According to HSE06 (partly with r2SCAN force constants) + T-matrix and Boltzmann transport, the Si_P defect in zincblende InP (charge -1, no free-carrier scattering, 1e20 defects/cm³, 300 K, relaxation-time approximation) (remark: the same calculation in r2SCAN missed its lab check on dopants that give free carriers; the defect's scattering is probably a little low; the change in the bonds probably reaches beyond the atoms calculated) has a phonon frequency (below which 50% of the heat is carried) of 1.4 THz and a phonon mean free path (below which 50% of the heat is carried) of 650 nm. At the PBE0-D3(BJ)//ωB97X-D3(BJ) level, gaseous NiCl2(NCMe) (name: (acetonitrile)dichloronickel) (remark: the singlet is spin-contaminated, so the true gap is probably about twice this) shows an electronic energy of the singlet relative to the triplet of 0.49 eV. At the r2SCAN+rVV10//PBE0-D3(BJ) level, the gas-phase reaction CH3NC(CH3)NCH2 → CH3CNCH3 + CH2N (remark: not checked against measurements) shows a reaction enthalpy at 298 K of 291.4 kJ/mol. According to r2SCAN+rVV10//rev-vdW-DF2, the reaction Ru(Me-amd)* + O* → Ru(CH3NC(CH3)NCH2)* + OH* on Ru(10-11) (Me-amd: N,N'-dimethylacetamidinate) (remark: the same calculation in rev-vdW-DF2 missed its lab check) has an activation barrier from the separately adsorbed reactants of 1.56 eV.